DFT results

| Formula | Space group | Theory | Remark | Result |
|---|---|---|---|---|
| MgMnB2O5 | P-1 | HSE06 hybrid DFT | with a line 86% as strong at 1173 cm⁻¹ | strongest infrared line in HSE06 1413 cm⁻¹ |
| ZrVO₄ (zirconium vanadium oxide) | P2/c | HSE06 hybrid DFT | with a line 84% as strong at 443 cm⁻¹ | strongest infrared line in HSE06 612 cm⁻¹ |
| AlScCO | P6₃mc | HSE06 hybrid DFT | - | strongest infrared line in HSE06 607 cm⁻¹; strength of the strongest infrared line in HSE06 2623 km/mol per formula unit; strength per volume of all the infrared lines in HSE06 129.81 km/mol per Å³; share of the strongest infrared line in the strength of all, in HSE06 44 %; highest vibration at Γ, without the longitudinal shift, in HSE06 834 cm⁻¹ |
| Sc₃MoN₄ (scandium molybdenum nitride) | I4̄3m | HSE06 hybrid DFT | - | strongest infrared line in HSE06 412 cm⁻¹; strength of the strongest infrared line in HSE06 8965 km/mol per formula unit; strength per volume of all the infrared lines in HSE06 168.02 km/mol per Å³; share of the strongest infrared line in the strength of all, in HSE06 62 %; highest vibration at Γ, without the longitudinal shift, in HSE06 720 cm⁻¹ |
| Mn₂CrO₆ (manganese chromium oxide) | P3̄1m | HSE06 hybrid DFT | - | strongest infrared line in HSE06 525 cm⁻¹; strength of the strongest infrared line in HSE06 7100 km/mol per formula unit; strength per volume of all the infrared lines in HSE06 212.86 km/mol per Å³; share of the strongest infrared line in the strength of all, in HSE06 41 %; highest vibration at Γ, without the longitudinal shift, in HSE06 758 cm⁻¹ |
| Ba2Cu3O5 | Cmmm | HSE06 hybrid DFT | - | strongest infrared line in HSE06 524 cm⁻¹; strength of the strongest infrared line in HSE06 1553 km/mol per formula unit; strength per volume of all the infrared lines in HSE06 39.82 km/mol per Å³; share of the strongest infrared line in the strength of all, in HSE06 26 %; highest vibration at Γ, without the longitudinal shift, in HSE06 593 cm⁻¹ |